Simulation summary

Formula  System  Functional  Remark  ⁷¹Ga quadrupolar coupling constant C_Q [MHz]  Quadrupolar asymmetry parameter ηQ
amorphous InGaZnO4 (cooled at 3 K/ps)  Ga atom (bonded to 5 O; 3.48 Å from the defect) at an O vacancy (charge +2; the missing O was bonded to 1 In, 2 Ga and 1 Zn; nearest metals In at 2.2 Å, Zn at 2.4 Å, Ga at 2.5 Å, Ga at 2.8 Å and In at 3.1 Å)  DFT (r2SCAN)  such values missed their lab check; a learned potential made the glass  -14.4  0.57